Calculated properties

Crystal, Space group, Theory, Result
GeSi₉, C222₁, HSE06, calculated Eg^dir 2.29 eV; calculated band gap in the presence of spin-orbit coupling 1.81 eV
AgLaO₂, R3̄m, HSE06, calculated Eg^dir 4.29 eV; density 5.96 g/cm3; energy relative to competing phases -23 meV/atom
Co₂Ti₂GeTe, P4̄m2, r²SCAN, calculated Eg^dir 1.17 eV
SnTiO₂F₄, P1̄, HSE06, calculated Eg^dir 5.42 eV; calculated band gap in the presence of spin-orbit coupling 5.33 eV
ScGdRb₂O₄, P2/c, HSE06, calculated Eg^dir 4.80 eV; calculated band gap in the presence of spin-orbit coupling 4.75 eV; density 5.61 g/cm3; energy relative to competing phases 30 meV/atom
Nb₂Se₃S₃, P1̄, HSE06, calculated Eg^dir 0.91 eV; calculated band gap in the presence of spin-orbit coupling 0.72 eV
Ga₂Sr₃O₆, I4/mmm, HSE06, calculated Eg^dir 3.62 eV
Zn3MoN4, P63mc, HSE06, calculated Eg^dir 3.71 eV; calculated band gap in the presence of spin-orbit coupling 3.65 eV; density 5.93 g/cm3; energy relative to competing phases -65 meV/atom
AlBeZnAgTe₄, P222, HSE06, calculated Eg^dir 1.78 eV
TiZn₄Ge₂SiN₈, P2, HSE06, calculated Eg^dir 4.09 eV
Ca3(AsO4)2, R-3c, HSE06, calculated Eg^dir 4.77 eV
LiCo4AlO8, F-43m, HSE06, calculated Eg^dir 4.03 eV; density 5.33 g/cm3; energy relative to competing phases 4 meV/atom